DFT results

Crystal, System, Theory, Remark, Result
non-crystalline InGaZnO4, "O atom (neighbours Ga at 1.85 Å (which has 4 O), In at 2.10 Å (5 O), In at 2.14 Å (5 O)), defect-free, quenched sample 4, 1 eV broadening, energy scale calibrated to ZnO's measured peak", r2SCAN with a full core hole, such values missed their lab check; a learned potential made the glass, O K-edge onset energy (σ = 0.25 Mb) 531.98 eV; spectral centroid Ec of the oxygen K-edge absorption in the range 528 to 548 eV 538.19 eV; O K-edge NEXAFS peak position (1st of 2) 534.6 eV; energy of the 2nd of 2 maxima in the oxygen K-edge X-ray absorption spectrum 535.8 eV
amorphous indium gallium zinc oxide with an atomic ratio of In:Ga:Zn = 1:3:2, "O atom (neighbours Ga at 1.92 Å (which has 4 O), In at 2.17 Å (5 O), In at 2.22 Å (6 O), In at 2.47 Å (6 O)), defect-free, quenched sample 1, 1 eV broadening, energy scale calibrated to ZnO's measured peak", r2SCAN with a full core hole, such values missed their lab check; a learned potential made the glass, O K-edge onset energy (σ = 0.25 Mb) 531.93 eV; spectral centroid Ec of the oxygen K-edge absorption in the range 528 to 548 eV 538.39 eV; O K-edge NEXAFS peak position (1st of 3) 533.7 eV; energy of the 2nd of 3 maxima in the oxygen K-edge X-ray absorption spectrum 537.9 eV; O K-edge XANES peak position (peak 3 of 3) 539.7 eV
amorphous indium gallium zinc oxide with an atomic ratio of In:Ga:Zn = 2:2:1, "O atom (neighbours Ga at 1.89 Å (which has 4 O), In at 2.12 Å (6 O), In at 2.31 Å (5 O)), defect-free, quenched sample 1, 1 eV broadening, energy scale calibrated to ZnO's measured peak", r2SCAN with a full core hole, such values missed their lab check; a learned potential made the glass, O K-edge onset energy (σ = 0.25 Mb) 531.95 eV; spectral centroid Ec of the oxygen K-edge absorption in the range 528 to 548 eV 537.93 eV; O K-edge NEXAFS peak position (1st of 2) 533.7 eV; energy of the 2nd of 2 maxima in the oxygen K-edge X-ray absorption spectrum 536.9 eV
amorphous indium gallium zinc oxide with an atomic ratio of In:Ga:Zn = 5:1:6, "O atom (neighbours Zn at 1.88 Å (which has 4 O), Zn at 2.00 Å (5 O), In at 2.13 Å (7 O), Zn at 2.32 Å (5 O)), defect-free, quenched sample 1, 1 eV broadening, energy scale calibrated to ZnO's measured peak", LAK with a full core hole on r2SCAN geometries, such values missed their lab check; a learned potential made the glass, O K-edge onset energy (σ = 0.25 Mb) 531.61 eV; spectral centroid Ec of the oxygen K-edge absorption in the range 528 to 548 eV 538.53 eV; O K-edge NEXAFS peak position (1st of 3) 533.5 eV; energy of the 2nd of 3 maxima in the oxygen K-edge X-ray absorption spectrum 539.2 eV; O K-edge XANES peak position (peak 3 of 3) 542.0 eV
amorphous indium gallium zinc oxide with an atomic ratio of In:Ga:Zn = 5:1:3, "O atom (neighbours Zn at 1.96 Å (which has 4 O), In at 2.04 Å (5 O), In at 2.15 Å (5 O), In at 2.41 Å (6 O)), defect-free, quenched sample 4, 1 eV broadening, energy scale calibrated to ZnO's measured peak", r2SCAN with half a core hole, such values missed their lab check; a learned potential made the glass, O K-edge onset energy (σ = 0.25 Mb) 531.23 eV; spectral centroid Ec of the oxygen K-edge absorption in the range 528 to 548 eV 538.48 eV; O K-edge NEXAFS peak position (1st of 2) 534.0 eV; energy of the 2nd of 2 maxima in the oxygen K-edge X-ray absorption spectrum 539.6 eV
amorphous indium gallium oxide with an atomic In:Ga ratio of 1:1, hydroxyl's O at interstitial H (charge +1), r2SCAN with half a core hole, such values missed their lab check; a learned potential made the glass; some sites include a lasting rearrangement of the glass, "O K-edge onset (σ = 0.25 Mb, 1 eV broadening, calibrated to expt. ZnO peak, avg. of 16 sites) 533.37 eV; 16-site minimum of the O K-shell photoabsorption threshold Eth (0.25 Mb crossing, 1 eV smearing, calibrated to the experimental ZnO peak position) 532.71 eV; O K-edge XANES onset energy (maximum across 16 sites, 0.25 Mb cross-section criterion, 1 eV broadening, energy scale aligned with the measured ZnO peak) 534.33 eV; 1σ spread in the O K-edge onset energy across 16 sites 0.49 eV; site-averaged O K-edge XANES onset energy (3 sites with 2 In nearest neighbors, 0.25 Mb cross-section criterion, 1 eV broadening, energy scale aligned with the measured ZnO peak) 532.98 eV; onset energy of oxygen K-shell absorption (0.25 Mb crossing, 1 eV spectral broadening, calibrated with the measured ZnO peak, average of the 5 atoms with bonds to 2 In and 1 Ga) 533.85 eV"
amorphous indium gallium zinc oxide with an atomic ratio of In:Ga:Zn = 2:1:2, "O atom (of a hydroxyl; neighbours Ga at 1.88 Å (which has 4 O), Zn at 2.03 Å (4 O), Zn at 2.14 Å (6 O); H at 1.020 Å; 1.02 Å from the defect) at interstitial H (charge +1; as a hydroxyl; nearest metals Ga at 2.3 Å, Ga at 2.3 Å, Zn at 2.7 Å, In at 2.8 Å and Zn at 3.0 Å), 1 eV broadening, energy scale calibrated to ZnO's measured peak", LAK with a full core hole on r2SCAN geometries, such values missed their lab check; a learned potential made the glass, O K-edge onset energy (σ = 0.25 Mb) 534.50 eV; spectral centroid Ec of the oxygen K-edge absorption in the range 528 to 548 eV 539.89 eV; O K-edge NEXAFS peak position (1st of 3) 536.5 eV; energy of the 2nd of 3 maxima in the oxygen K-edge X-ray absorption spectrum 539.9 eV; O K-edge XANES peak position (peak 3 of 3) 547.1 eV
amorphous indium gallium zinc oxide with an atomic ratio of In:Ga:Zn = 1:2:1, "O atom (neighbours Ga at 1.86 Å (which has 4 O), In at 2.13 Å (5 O), In at 2.23 Å (5 O), In at 2.31 Å (6 O); 2.62 Å from the defect) at an O vacancy (charge +2; the missing O was bonded to 1 In and 2 Ga; nearest metals Ga at 2.0 Å, In at 2.4 Å, Ga at 2.6 Å, Zn at 2.6 Å and In at 3.2 Å), 1 eV broadening, energy scale calibrated to ZnO's measured peak", r2SCAN with a full core hole, such values missed their lab check; a learned potential made the glass; includes a lasting rearrangement of the glass, O K-edge onset energy (σ = 0.25 Mb) 531.82 eV; spectral centroid Ec of the oxygen K-edge absorption in the range 528 to 548 eV 538.99 eV; O K-edge NEXAFS peak position (1st of 2) 533.0 eV; energy of the 2nd of 2 maxima in the oxygen K-edge X-ray absorption spectrum 540.9 eV
amorphous indium gallium zinc oxide with an atomic ratio of In:Ga:Zn = 1:1:2, "O atom (neighbours Ga at 1.87 Å (which has 4 O), Zn at 1.96 Å (4 O), Zn at 1.99 Å (4 O), Zn at 2.12 Å (4 O); 3.94 Å from the defect) at an O vacancy (charge +2; the missing O was bonded to 2 In and 2 Zn; nearest metals In at 2.0 Å, Zn at 2.4 Å, In at 2.5 Å, Zn at 3.2 Å and Zn at 3.3 Å), 1 eV broadening, energy scale calibrated to ZnO's measured peak", r2SCAN with a full core hole, such values missed their lab check; a learned potential made the glass; includes a lasting rearrangement of the glass, O K-edge onset energy (σ = 0.25 Mb) 532.63 eV; spectral centroid Ec of the oxygen K-edge absorption in the range 528 to 548 eV 538.38 eV; O K-edge NEXAFS peak position (1st of 3) 535.1 eV; energy of the 2nd of 3 maxima in the oxygen K-edge X-ray absorption spectrum 537.1 eV; O K-edge XANES peak position (peak 3 of 3) 544.1 eV
amorphous indium gallium zinc oxide with an atomic ratio of In:Ga:Zn = 1:1:4, "O atom (neighbours Zn at 1.90 Å (which has 3 O), Ga at 1.93 Å (5 O), In at 2.16 Å (4 O); 2.15 Å from the defect) at an O vacancy (charge +2; the missing O was bonded to 1 In and 3 Zn; nearest metals In at 1.6 Å, Zn at 2.5 Å, Zn at 2.5 Å, Zn at 2.7 Å and Ga at 3.0 Å), 1 eV broadening, energy scale calibrated to ZnO's measured peak", r2SCAN with a full core hole, such values missed their lab check; a learned potential made the glass, "O K-edge onset energy (σ = 0.25 Mb) 531.35 eV; spectral centroid Ec of the oxygen K-edge absorption in the range 528 to 548 eV 538.57 eV; O K-edge NEXAFS peak position (1st of 5) 533.0 eV; energy of the 2nd of 5 maxima in the oxygen K-edge X-ray absorption spectrum 536.1 eV; O K-edge XANES peak position (peak 3 of 5) 538.3 eV; X-ray absorption peak energy Ep (O K edge, 4th of 5 peaks) 541.4 eV"
non-crystalline Ga2O3, "O atom (of a hydroxyl; neighbours Ga at 1.87 Å (which has 4 O), Ga at 1.95 Å (5 O); H at 1.002 Å; 1.0 Å from the defect) at interstitial H (charge +1; as a hydroxyl; nearest metals Ga at 2.4 Å, Ga at 2.4 Å, Ga at 2.7 Å, Ga at 2.7 Å and Ga at 2.7 Å), 1 eV broadening, energy scale calibrated to ZnO's measured peak", r2SCAN with a full core hole, such values missed their lab check; a learned potential made the glass, O K-edge onset energy (σ = 0.25 Mb) 534.01 eV; spectral centroid Ec of the oxygen K-edge absorption in the range 528 to 548 eV 539.83 eV; O K-edge NEXAFS peak position (1st of 2) 537.7 eV; energy of the 2nd of 2 maxima in the oxygen K-edge X-ray absorption spectrum 540.0 eV
amorphous indium gallium zinc oxide with an atomic ratio of In:Ga:Zn = 2:1:1, "O atom (neighbours Zn at 1.97 Å (which has 4 O), In at 2.13 Å (5 O), In at 2.19 Å (5 O), In at 2.22 Å (5 O)), defect-free, quenched sample 1, 1 eV broadening, energy scale calibrated to ZnO's measured peak", r2SCAN with half a core hole, such values missed their lab check; a learned potential made the glass, O K-edge onset energy (σ = 0.25 Mb) 532.01 eV; spectral centroid Ec of the oxygen K-edge absorption in the range 528 to 548 eV 538.26 eV; O K-edge NEXAFS peak position (1st of 2) 534.0 eV; energy of the 2nd of 2 maxima in the oxygen K-edge X-ray absorption spectrum 538.3 eV
amorphous In-Ga-Zn oxide (In:Ga:Zn = 10:1:1), "O atom (neighbours Zn at 1.97 Å (which has 4 O), In at 2.09 Å (5 O), In at 2.20 Å (6 O), In at 2.20 Å (6 O)), defect-free, quenched sample 2, 1 eV broadening, energy scale calibrated to ZnO's measured peak", LAK with a full core hole on r2SCAN geometries, such values missed their lab check; a learned potential made the glass, O K-edge onset energy (σ = 0.25 Mb) 532.04 eV; spectral centroid Ec of the oxygen K-edge absorption in the range 528 to 548 eV 538.43 eV; O K-edge NEXAFS peak position (1st of 2) 534.1 eV; energy of the 2nd of 2 maxima in the oxygen K-edge X-ray absorption spectrum 539.3 eV
amorphous indium gallium zinc oxide with an atomic ratio of In:Ga:Zn = 3:1:2, "O atom (neighbours Zn at 1.92 Å (which has 4 O), Zn at 2.08 Å (4 O), In at 2.17 Å (6 O), In at 2.24 Å (5 O); 1.94 Å from the defect) at an O vacancy (charge +2; the missing O was bonded to 2 In and 1 Zn; nearest metals Zn at 2.0 Å, In at 2.3 Å, In at 2.6 Å, Ga at 3.2 Å and Zn at 3.3 Å), 1 eV broadening, energy scale calibrated to ZnO's measured peak", r2SCAN with a full core hole, such values missed their lab check; a learned potential made the glass, O K-edge onset energy (σ = 0.25 Mb) 531.87 eV; spectral centroid Ec of the oxygen K-edge absorption in the range 528 to 548 eV 538.34 eV; O K-edge NEXAFS peak position (1st of 3) 533.3 eV; energy of the 2nd of 3 maxima in the oxygen K-edge X-ray absorption spectrum 537.5 eV; O K-edge XANES peak position (peak 3 of 3) 544.4 eV
amorphous indium zinc oxide with an atomic In:Zn ratio of 1:1, "O atom (neighbours Zn at 2.00 Å (which has 4 O), Zn at 2.01 Å (4 O), In at 2.09 Å (5 O), In at 2.25 Å (6 O)), defect-free, quenched sample 4, 1 eV broadening, energy scale calibrated to ZnO's measured peak", r2SCAN with half a core hole, such values missed their lab check; a learned potential made the glass, O K-edge onset energy (σ = 0.25 Mb) 531.65 eV; spectral centroid Ec of the oxygen K-edge absorption in the range 528 to 548 eV 538.53 eV; O K-edge NEXAFS peak position (1st of 3) 535.2 eV; energy of the 2nd of 3 maxima in the oxygen K-edge X-ray absorption spectrum 538.2 eV; O K-edge XANES peak position (peak 3 of 3) 545.4 eV
amorphous indium gallium zinc oxide with an atomic ratio of In:Ga:Zn = 4:2:3, "O atom (neighbours Ga at 1.82 Å (which has 4 O), In at 2.06 Å (5 O), In at 2.15 Å (5 O)), defect-free, quenched sample 4, 1 eV broadening, energy scale calibrated to ZnO's measured peak", r2SCAN with a full core hole, such values missed their lab check; a learned potential made the glass, O K-edge onset energy (σ = 0.25 Mb) 531.78 eV; spectral centroid Ec of the oxygen K-edge absorption in the range 528 to 548 eV 538.83 eV; O K-edge NEXAFS peak position (1st of 3) 533.2 eV; energy of the 2nd of 3 maxima in the oxygen K-edge X-ray absorption spectrum 538.2 eV; O K-edge XANES peak position (peak 3 of 3) 541.8 eV